{"formula": "AlCu21Ir2", "sg": "P2/m, monoclinic", "xc": "PBEsol", "formation energy from the elements [eV/atom]": -0.01}
{"formula": "AgAl7", "sg": "Fm-3m, cubic", "xc": "EAM (force field)", "volume per atom [Å³ per atom]": 16.6}
{"formula": "C2GaMo3", "sg": "P6_3/mmc, hexagonal", "xc": "PET-OMat-S (machine-learned potential)", "Voigt–Reuss–Hill shear modulus [GPa]": 100.7, "Hill-averaged Young's modulus [GPa]": 258.8, "elastic stiffness c11 [GPa]": 314.0, "elastic stiffness c12 [GPa]": 112.0, "elastic stiffness c13 [GPa]": 162.6, "elastic stiffness c33 [GPa]": 304.0}
{"formula": "As2CsO8Ta", "sg": "C2/m, monoclinic", "case": "+1% biaxial strain in the (010) plane", "xc": "PBEsol", "calculated minimum vertical band gap [eV]": 3.069}
{"formula": "GdPdSn", "sg": "P-62m, hexagonal", "case": "on the lattice of GdPdAl", "xc": "PBEsol", "elastic stiffness c13 [GPa]": 122.8, "elastic stiffness c33 [GPa]": 196.5, "elastic stiffness c44 [GPa]": 76.41, "largest local spin magnetic moment μ_spin [μ_B]": 7.004, "Voigt-Reuss-Hill Poisson ratio ν_VRH": 0.318, "vL (polycrystal) [km/s]": 4.677}
{"formula": "Mg2Ru3O8", "sg": "C2/m", "xc": "MACE-MPA-0 (machine-learned potential)", "lowest zone-centre optic mode frequency (negative when imaginary) [1/cm]": 97.76}
{"formula": "C2CrLa", "sg": "Amm2, orthorhombic", "xc": "PBEsol+SOC", "magnetization M [μB/atom]": 0.31}
{"formula": "ErTl3", "sg": "Pm-3m", "xc": "PBEsol", "remark": "not the ground state", "magnetization M [μB/atom]": 0.62}
{"formula": "Cd3S3TeZn", "sg": "P3m1, trigonal", "case": "at 1 GPa", "xc": "SG4", "volume per atom [Å³ per atom]": 25.0}
{"formula": "Zr3WN6", "sg": "Cmc21", "xc": "PBEsol", "CBM effective mass [mₑ]": 0.88}
{"formula": "CHg2LaOs2", "sg": "P4/mmm, tetragonal", "xc": "PET-OMAD-S (machine-learned potential)", "remark": "without LO-TO splitting", "highest optical phonon frequency at Γ [1/cm]": 501}
{"formula": "AgMg2Zr", "sg": "I4/mmm, tetragonal", "xc": "PET-OMat-S (machine-learned potential)", "lowest zone-centre optic mode frequency (negative when imaginary) [1/cm]": 64.52}
{"formula": "ScNbCo4", "sg": "F-43m", "xc": "r²SCAN", "formation energy from the elements [eV/atom]": -0.06}
{"formula": "ordered Hf3Te0.75S0.25", "sg": "P1, triclinic", "xc": "HSE06", "calculated energy band gap [eV]": 0.00}
{"formula": "Rb2MgMnF6", "sg": "Fm-3m", "case": "spins ferromagnetic", "xc": "r²SCAN-L", "remark": "doubtful: it includes the strain energy of another functional's geometry", "formation energy from the elements [eV/atom]": -3.10}
{"formula": "N2SrZr", "sg": "I-42d, tetragonal", "xc": "r²SCAN", "hole effective mass (harmonic mean over directions) [mₑ]": 1.174}